Calculated properties

PET-MAD-S 1.6 (machine-learned potential) predicts that a neutral Ca-site vacancy (VCa) in Sr3CaZn2 (P4/mmm) (pure-element reservoirs, 24-atom supercell) has a defect formation energy of 0.81 eV.
r2SCAN meta-GGA predicts that neutral S on the Nb site (SNb) (site 1 of 2) in Nb6InS8 (P3) (pure-element reservoirs, 30-atom supercell) has a defect formation energy of 3.52 eV.
mBEEF gives a neutral Y interstitial in YCuP (P63/mmc) (24-atom cell, from the pure elements) (remark: doubtful: it includes the strain energy of another functional's geometry) a defect formation energy of 5.03 eV.
r2SCAN meta-GGA gives a neutral Cu-on-Si antisite in Cu6InSi (Pmm2) (32-atom cell, from the pure elements) a defect formation energy of 0.32 eV.
DFT-LDA predicts that neutral Mg on the Y site (MgY) in MgY2AlN (P4/mmm) (pure-element reservoirs, 40-atom supercell) (remark: doubtful: it includes the strain energy of another functional's geometry) has a defect formation energy of 1.83 eV.
DFT (PBEsol) predicts that a neutral Au vacancy in Ba2CaAu (P4/mmm) (32-atom cell, from the pure elements) has a defect formation energy of 1.49 eV.
DFT-LDA predicts that a neutral C interstitial (C_i) in Sc3O (P6322) (24-atom simulation cell, O-rich chemical potentials) (remark: doubtful: it includes the strain energy of another functional's geometry) has a defect formation energy of -1.28 eV.
MACE-MPA-0 (machine-learned potential) predicts that a neutral Ag vacancy in HfRh2Ag (P4/mmm) (32-atom cell, from the pure elements) has a defect formation energy of 1.66 eV.